{"compound": "gas-phase dissociative electron attachment e⁻ + Ni(acac)2 → Ni(acac)⁻ + acac", "system": "acac: acetylacetonato", "method": "PBE0-D3(BJ)//ωB97X-D3(BJ)", "remark": "not checked against measurements; a ground state's spin is unsure", "thermodynamic threshold energy at 0 K [eV]": 3.38}